Simulation summary

| Formula | Symmetry | System | Method | Result |
|---|---|---|---|---|
| HfN₂Ti₂ | Immm, #71 | - | WC | density of electronic states g(E) within roughly 0.2 eV on either side of the Fermi level 0.397 states/eV per atom |
| C₂CaN₂Se₂ | C2/c, #15 | uniaxial strain ε = +1.2% along [010] | PBEsol | calculated minimum direct band gap 2.911 eV |